Computed values

Crystal; System; Theory; Remark; N_s↑ − N_s↓ in the atom's PAW sphere [electrons]; Atomic p spin population (PAW sphere) [electrons]
InGaZnO₄ in a low-density amorphous state at 4.75 g/cm³; "O atom (neighbours Ga at 1.84 Å (which has 4 O), Ga at 1.86 Å (3 O), Zn at 1.91 Å (4 O); 2.99 Å from the defect) at an O vacancy with one H 3.6 Å away (charge 0; as H on metal; the missing O was bonded to 1 In, 2 Ga and 1 Zn; the metals nearest to the vacant site are Ga at 1.8 Å, Zn at 2.7 Å, Ga at 3.0 Å, Ga at 3.4 Å and Ga at 3.7 Å)"; HSE06 on r2SCAN geometries; "a learned potential made the glass; this form is never the stable one in HSE06"; 0.011; 0.061